First-principles data

Compound, Case, Theory, Remark, Result
a-InGaZnO4, "O atom (neighbours Ga at 1.88 Å (which has 4 O), Ga at 1.95 Å (5 O), Zn at 2.03 Å (4 O), In at 2.14 Å (5 O)), defect-free, quenched sample 8", r2SCAN ΔSCF, not checked against measurements; a learned potential made the glass, O 1s BE shift vs. mean O BE of the defect-free film 1.08 eV
"hydroxylated monoclinic ZrO2(-111), with 4.5 bridging OH per nm²", "O atom (in C5HF6O2; bonded to C, and to Zr of the surface; one of 2 alike) of reacted hexafluoroacetylacetone (enol) (split into C5HF6O2 (on Zr) and H (on O)), coverage 0.75 per nm²", r2SCAN ΔSCF on r2SCAN+rVV10 geometries, "not checked against measurements; other products may be lower; less sure, as electrons probably drifted into a level that the hole pulls down", core-level O 1s binding-energy shift (relative to O bonded to C in gaseous Hhfac) -1.92 eV; final-state (screening) part of the O 1s shift (relative to O bonded to C in gaseous Hhfac) -1.41 eV